Computed values

According to r²SCAN, K₂ScBiTe₄ (P2/m) has an average bond length from K to its 6 closest atoms of 3.527 Å.
According to PBE0, CsNa₂CeCl₆ (R3) has a maximum atom-resolved spin moment of 0.981 μB.
According to LDA, YScAl₂N₄ (R3m) (remark: doubtful: it includes the strain energy of another functional's geometry) has a ΔE_f of -1.73 eV per atom.
According to WC, ScInAl₂N₄ (P2/m) (external pressure of 4 GPa) has an average volume per atom of 9.9 Å^3/atom.
At the GGA-PBEsol level, KAlC₂O₆ (R-3) (remark: doubtful) shows a m_h* (harmonic average over directions) of 3.934 m_e.
At the TASK level, Zn₄AlGa₃O₁₀ (Fmm2) shows a m_h* (harmonic average over directions) of 2.692 m_e.
According to GGA-PBEsol, Ni2CuAl (P4/mmm) has a lowest zone-center optical phonon frequency (negative if imaginary) of 185.3 cm⁻¹, a phonon-limited basal-plane resistivity at room temperature of 10.81 μΩ·cm, a phonon-limited electrical resistivity ρ_c at room temperature of 6.302 μΩ·cm, a total EPC strength λ of 0.110 and an electron mean free path at room temperature of 21.80 nm.
According to PET-MAD-S 1.6 (machine-learned potential), RbInSe (Cmcm) has an average volume per atom of 33.7 Å^3/atom.